rev-vdW-DF2 gives CH₂CCH* on Ni/Si-terminated NiSi(111) a shortest bond from adsorbate C to surface Si of 1.88 Å, a shortest bond from adsorbate C to surface Ni of 2.21 Å, a longest C-H bond length within the adsorbate of 1.10 Å and a longest C-C bond length within the adsorbate of 1.52 Å.

rev-vdW-DF2 gives CH₂CHCH₂* on Co/Si-terminated CoSi(100) a shortest bond from adsorbate C to surface Si of 1.93 Å, a shortest bond from adsorbate C to surface Co of 2.08 Å, a longest C-H bond length within the adsorbate of 1.10 Å and a longest C-C bond length within the adsorbate of 1.51 Å.

rev-vdW-DF2 predicts that CHC(ads) on Si-terminated MoSi₂(112), tetragonal phase has a shortest bond from adsorbate C to surface Si of 1.86 Å, a shortest bond from adsorbate C to surface Mo of 2.25 Å, a C-C bond length within the adsorbate of 1.45 Å and a C-H bond length within the adsorbate of 1.10 Å.

rev-vdW-DF2 predicts that CHNH adsorbate on the silicon-terminated (111) face of TiSi₂ in the C54 structure has a shortest bond from adsorbate C to surface Si of 1.81 Å, a shortest bond from adsorbate C to surface Ti of 2.33 Å, a shortest bond from adsorbate N to surface Si of 1.83 Å, a shortest bond from adsorbate N to surface Ti of 2.27 Å, a C-H bond length within the adsorbate of 1.09 Å and a C-N bond length within the adsorbate of 1.40 Å.

rev-vdW-DF2 gives CH3N(CH3)CH2CH adsorbed on Si-terminated CoSi2(111) a shortest bond from adsorbate C to surface Si of 1.86 Å, a shortest bond from adsorbate C to surface Co of 2.08 Å, a shortest bond from adsorbate N to surface Si of 2.02 Å, a C-C bond length within the adsorbate of 1.51 Å and a longest C-N bond length within the adsorbate of 1.51 Å.

rev-vdW-DF2 predicts that CH₂CHCH₂/IrSi(011), Si-terminated, axes b < a < c has a shortest bond from adsorbate C to surface Si of 1.90 Å, a shortest bond from adsorbate C to surface Ir of 2.26 Å, a C-H bond length within the adsorbate of 1.10 Å and a C-C bond length within the adsorbate of 1.53 Å.

rev-vdW-DF2 gives CN adsorbed on Si-terminated ZrSi2(021) (axes c < a < b) a shortest bond from adsorbate C to surface Si of 1.84 Å, a shortest bond from adsorbate C to surface Zr of 2.46 Å, a shortest bond from adsorbate N to surface Zr of 2.47 Å and a C-N bond length within the adsorbate of 1.19 Å.

rev-vdW-DF2 gives SiClCH₂CHCH₂/NiSi₂(111) (Si-terminated) a shortest bond from adsorbate C to surface Si of 1.97 Å, a shortest bond from adsorbate Si to surface Si of 2.41 Å, a shortest bond from adsorbate Si to surface Ni of 2.45 Å, a longest C-C bond length within the adsorbate of 1.57 Å, a C-Si bond length within the adsorbate of 1.90 Å and a Si-Cl bond length within the adsorbate of 2.11 Å.